Simulation summary

LaHfP2 (lanthanum hafnium phosphide) (space group R-3m, no. 166)
functional: GGA-PBEsol
electronic DOS in a window of about ±0.2 eV centered on the Fermi energy: 0.366 states/eV per atom
Fermi-surface average of v_F: 6.478 10⁵ m/s
G_Hill: 65.55 GPa
isotropic Young's modulus in the Voigt–Reuss–Hill (VRH) scheme: 164.7 GPa
C11: 189.3 GPa
C12: 54.42 GPa

Ti3Si (titanium silicide) (space group Pm-3n, no. 223)
functional: MS-B86bl
theoretical electronic band gap: 0.00 eV